First-principles data

Compound; Space group; Theory; Remark; Result; measured
alpha-manganese molybdate; -; r2SCAN; -; theoretical direct gap E_g^dir 1.94 eV; -
BaWO4; P21/c; r2SCANh; -; "theoretical direct gap E_g^dir 5.08 eV; volumetric mass density 7.22 g/cm3; E_hull (compound itself excluded from the hull) 35 meV atom⁻¹"; BaWO4 (tetragonal, I41/a): density = 6.4 g/cm³
Pr₂SiO₄(CN₂); P1̄, #2; HSE06; 4f levels left out; "theoretical direct gap E_g^dir 5.13 eV; bandgap calculated with spin–orbit coupling (SOC) 5.09 eV"; -
Ho3Au3Sb4; I-43d; HSE06; 4f levels left out; theoretical direct gap E_g^dir 1.14 eV; -
InSbTe₃; R3m, #160; HSEsol; -; "theoretical direct gap E_g^dir 0.86 eV; bandgap calculated with spin–orbit coupling (SOC) 0.08 eV; volumetric mass density 6.58 g/cm3; E_hull (compound itself excluded from the hull) 29 meV atom⁻¹"; -
O'3-sodium nickel oxide; C2/m, #12; r2SCANh; -; "theoretical direct gap E_g^dir 1.93 eV; volumetric mass density 4.87 g/cm3; E_hull (compound itself excluded from the hull) -33 meV atom⁻¹"; density = 4.72 g/cm³ (monoclinic low-temperature form)
Ba₂HfO₄; I4/mmm, #139; HSE06; -; "theoretical direct gap E_g^dir 5.07 eV; volumetric mass density 7.36 g/cm3; E_hull (compound itself excluded from the hull) -11 meV atom⁻¹"; -
V₂O₃(SeO₄)₂; C2/c, #15; HSE06; -; theoretical direct gap E_g^dir 3.80 eV; -
LaY₃O₆; Ia3̄, #206; HSE06; -; "theoretical direct gap E_g^dir 5.56 eV; bandgap calculated with spin–orbit coupling (SOC) 5.46 eV; volumetric mass density 5.32 g/cm3; E_hull (compound itself excluded from the hull) 26 meV atom⁻¹"; -
Bi2Pt2O7; Fd-3m; r2SCANh; -; "theoretical direct gap E_g^dir 1.99 eV; volumetric mass density 10.92 g/cm3; E_hull (compound itself excluded from the hull) 5 meV atom⁻¹"; -
CaCd2ZnSe4; I-4; HSE06; -; theoretical direct gap E_g^dir 2.32 eV; -
barium manganate(V) (Ba₃Mn₂O₈); R3̄m, #166; HSE06; -; "theoretical direct gap E_g^dir 3.68 eV; bandgap calculated with spin–orbit coupling (SOC) 3.64 eV"; -
Ba₂AgScO₄; P4/mmm, #123; HSE06; -; theoretical direct gap E_g^dir 3.30 eV; -
Ag₅Au₃S₄; P1, #1; HSE06; -; theoretical direct gap E_g^dir 1.91 eV; -
Sr₃Nd₂Sn₄; P2₁/c, #14; HSE06; 4f levels left out; theoretical direct gap E_g^dir 0.54 eV; -
CoPt₃O₆; Cmmm, #65; HSE06; -; theoretical direct gap E_g^dir 1.34 eV; -